First-principles data

[DFT-LDA] TaNbN2 (Pmm2), at 5 GPa: volume = 10.4 Å³ per atom
[DFT (PBE)] In3AuPAs3 (Amm2): density of states within about 0.2 eV of the Fermi level = 0.358 states/eV per atom